Simulation summary

Task: estimate the r²SCAN result for B_i migration in Ti2AlC (P63/mmc) (highest saddle point along the three-dimensional migration path, B adjacent to 1 C and 2 Ti) (remark: rough, from a coarse k-mesh).
Answer: relaxation volume ΔV_rel 5.4 Å3

Q: What does r2SCAN-D4//ωB97X-D3(BJ) give for the gas-phase ion-pair formation e⁻ + Si(NC4H8) → Si⁻ + NC4H8⁺ (rearranged) + e⁻ (ligand: pyrrolidino) (remark: not checked against measurements)?
A: The Eth (thermochemical, 0 K) is 7.60 eV.

Q: What does transition-state theory on r2SCAN+rVV10 give for the reaction GeH4(g) + Cl* → H* + GeH3Cl(g) (exchange with a surface group; the two bonds swap partners) at a surface Ge atom next to Si on Cl-covered Si(001)-2×1 (2.36 nm² cell) (remark: not checked against measurements)?
A: The common logarithm of the barrier-crossing frequency per free site, in s⁻¹, from the gas at 1 Torr and 400 °C is -7.2, the common logarithm of the barrier-crossing frequency per free site, in s⁻¹, from the gas at 1 Torr and 600 °C is -4.9, the common logarithm of the barrier-crossing frequency per free site, in s⁻¹, from the gas at 1 Torr and 800 °C is -3.3 and the common logarithm of the barrier-crossing frequency per free site, in s⁻¹, from the gas at 1 Torr and 1000 °C is -2.3.

Task: estimate the r2SCAN+rVV10 result for the reaction MoCl3* → MoCl2* + Cl* (further dissociation; following MoCl5 → MoCl4* + Cl* and then MoCl4* → MoCl3* + Cl*; the grafted Mo is bonded to four Cu of the surface) on clean copper (111) surface (surface supercell of 0.88 nm²) (remark: not checked against measurements).
Answer: ΔE_rxn 0.14 eV and reaction energy for forming the product at the most favorable site found 0.03 eV